Computed values

Formula  Symmetry  Case  observed  Functional  Remark  Result
Mo3 Nb3 Pt2  R32, rhombohedral  -  -  SevenNet-0 (machine-learned potential)  -  average volume per atom 16.7 Å3/atom
As2 Hf1 Ni1  Pnma, orthorhombic  (001) surface plane, 6.5 Å slab  -  optB88-vdW  -  vacuum work function 4.95 eV
Ni1 Ti1  Cmcm, orthorhombic  -  Ni1 Ti1 (CsCl type, Pm-3m): formation enthalpy -15.9 kcal/mol, or -0.345 eV/atom (298 K)  HSE06  doubtful: it includes the strain energy of another functional's geometry  formation enthalpy -0.36 eV/atom
ordered Mg₀.₅Cd₀.₂₅Hg₀.₂₅Se  Cm, monoclinic  -  -  N12  -  harmonic average of the effective mass of holes over crystal directions 0.331 mₑ; shear modulus (VRH average) 16.23 GPa; Hill-averaged Young's modulus 43.67 GPa; highest Γ-point phonon frequency of the simulation cell 289.2 cm-1; energy relative to the composition-weighted average of MgCdSe₂ and MgHgSe₂ in their Cm forms 0.500 meV per atom; VRH Poisson's ratio 0.346
Cr1 F8 Mn2 Sr1  Cmmm, orthorhombic  (100) surface plane, 3.5 Å slab  -  HSE06  not the ground state  electron affinity 3.58 eV
beta-AgGaO₂  -  (100) surface plane, 8.2 Å slab  -  r2SCAN+rVV10  -  electron affinity 5.10 eV
B4 Os1 Pu1  Cmmm, orthorhombic  (010) surface plane, 4.7 Å slab  -  r²SCAN  not the ground state  vacuum work function 2.95 eV
Hf₂CSe MAX phase  -  -  -  HSE06  -  computed band gap 0.00 eV
ordered InTe₀.₃₇₅Se₀.₃₇₅S₀.₂₅  -  ultrathin sheet  -  GAM  doubtful: it includes the strain energy of another functional's geometry  formation enthalpy -0.29 eV/atom
Cr1 F6 La1  Fm3̄m, cubic  point defect Cl_F, 1 out of 24  -  PBEsol+U  -  net μ_spin per cell 12 μB; largest atomic spin magnetic moment 2.878 μB
ordered In₀.₅Ga₀.₅As₀.₅Sb₀.₅  P4mm, tetragonal  (110) surface plane, 13.4 Å slab  -  r2SCAN+SOC  -  mean density of states in a window of roughly ±0.2 eV centred on EF 0.349 states/eV per atom
Bi5 O14 Sb3  P1̄, triclinic  -  -  TPSS  doubtful  harmonic average of the effective mass of holes over crystal directions 2.138 mₑ
Cr23C6  Fm-3m  Re substituting for Cr (12-fold site), 1 in 23  -  WC  -  mean density of states in a window of roughly ±0.4 eV centred on EF 0.843 states/eV per atom
Sc4 Se3 Si1  I4/mmm, tetragonal  (100) surface plane, 13.5 Å slab  -  r²SCAN  -  surface formation energy 0.64 J/m2
Cu2 Ge1 Hg1 S3 Se1  Cm, monoclinic  -  -  HSE06  -  computed largest spacing between adjacent energy levels near the Fermi level 1.023 eV; computed highest occupied to lowest unoccupied eigenvalue gap 1.023 eV
Li5 Ni7  Pmm2, orthorhombic  -  -  r²SCAN  -  magnetic moment 0.26 Bohr magnetons per atom